formula	space group	system	functional	result
Rb₂ThPbS₄	P2/m, #10	-	MS1	calculated largest spacing between adjacent energy levels near the Fermi level 2.293 eV; calculated energy of the lowest unoccupied state relative to the highest occupied state 2.293 eV
TaAu5	C2/m	(100) surface, 11.9 Å film	PET-MAD-S 1.6 (machine-learned potential)	surface formation energy 1.0 J/m2